Computed values

crystal; symmetry; case; measured; theory; remark; result
ordered GaP0.5Sb0.5; P3m1; -; -; PBE+D3(BJ); -; density of states within about 0.4 eV of the Fermi level 0.064 states/eV per atom
alpha-cesium perrhenate; -; -; CsReO4 (orthorhombic H0_4, Pnma): density 4.99 g/cm³; r2SCAN; -; "lattice constant a 5.910 Å; lattice constant c 14.76 Å; density 4.936 g/cm³; mean distance to the nearest neighbour 1.967 Å; shortest distance between two atoms 1.741 Å"
CdGeBr6; R3; two-dimensional crystal, 3-layer stack; -; r2SCAN+D3(BJ); doubtful; ionization energy 7.20 eV
omega-phase titanium(10-10) surface; -; slab thickness = 18.5 Å; bulk Ti (hexagonal): band gap 0 eV (a metal, no gap); PBEsol; -; theoretical band gap 0.00 eV
cubic spinel zinc gallate; -; -; -; PBE0@PBE; -; theoretical band gap 4.71 eV
MnCoSn2O6; R3; -; -; PBE; not the ground state; "density 6.222 g/cm³; mean distance to the nearest neighbour 2.068 Å; lattice constant a 5.389 Å; lattice constant c 14.24 Å; mean distance from Mn to its 6 nearest neighbours 2.225 Å; mean distance from Co to its 6 nearest neighbours 2.152 Å"
Cd2MgZnS3Te; Pm; substitutional In impurity at the Cd site (next to 3 S and 1 Te), 1-in-8 replacement; -; r2SCAN; -; "lattice constant a 6.813 Å; lattice constant b 4.210 Å; lattice constant c 7.182 Å; mean distance from the doped site to its 4 nearest neighbours 2.689 Å; change in volume per atom 1.155 %"
TaAl; P-6m2; (11-20) surface, 7.3 Å film; -; r2SCAN; doubtful: it includes the strain energy of another functional's geometry; surface energy 2.25 J/m2
CrCTe(100) surface; Pmn21; slab thickness = 6.8 Å; -; PBE; -; surface energy 0.43 J/m2
ScGaAlN3(11-20) surface; P3m1; slab thickness = 6.4 Å; -; PBEsol; -; "mean distance to the nearest neighbour 1.887 Å; distance between the film's outermost nuclei 5.173 Å; shortest distance between two atoms 1.808 Å"
B31 nickel monosilicide(001) surface; -; slab thickness = 8.3 Å; -; PBE; -; density of states within about 0.2 eV of the Fermi level 0.517 states/eV per atom
Ga3P2As(010) surface; Imm2; slab thickness = 5.9 Å; -; revPBE; -; theoretical band gap 0.35 eV
Ti2PtNiSi2; Pmc21; neutral Ti-on-Pt antisite, 24-atom simulation cell; -; PBE; -; "mean outward shift of the defect site's first shell of neighbours -0.003 Å; largest shift of a host atom 0.086 Å"
Zn3InAlO6; R3m; neutral interstitial O, 33-atom simulation cell; -; r2SCAN; -; "theoretical widest gap near the Fermi level 1.580 eV; theoretical gap between filled and empty levels 1.580 eV"
ZrWN2O2; Pc; -; -; PET-MAD-S 1.6 (machine-learned potential); -; volume 11.1 Å³/atom
hafnium pentatelluride; Cmcm; two-dimensional crystal, 1-layer; -; PBE+D3(BJ); -; "mean distance to the nearest neighbour 2.890 Å; height between the outermost atoms 5.214 Å; lattice constant a 3.976 Å; lattice constant b 13.56 Å"